r2SCAN+rVV10 predicts that a free-standing (-111) film of 3 cation layers cut from monoclinic (P21/c) Hf0.5Zr0.5O2 (Hf and Zr in alternate planes, with 4 × (O replaced by 2 F) on each face per 44 Å² cell) (remark: not checked against measurements; the k-mesh can miss a band edge) has an electron affinity from the bulk band edge for the surface with the higher vacuum level of 5.32 eV and an E_ea relative to the bulk conduction-band edge (face with the lower vacuum energy) of 5.28 eV.